Compound, Symmetry, Case, Theory, Result
Y2Ge, Cmcm, spin-orbit: if heavy, r2SCAN meta-GGA, "ω_log (r2SCAN, with any SOC correction) 11.9 meV; λ⟨ω²⟩ (r2SCAN, with any SOC correction) 32 meV²"
InCa, Pm-3m, spin-orbit: if heavy, r2SCAN meta-GGA, "ω_log (r2SCAN, with any SOC correction) 6.3 meV; intrinsic London penetration depth from r²SCAN, with any correction for spin-orbit coupling 39 nm; ξ_0 (clean limit, r2SCAN + any SOC correction) 1213 nm; λ⟨ω²⟩ (r2SCAN, with any SOC correction) 54 meV²"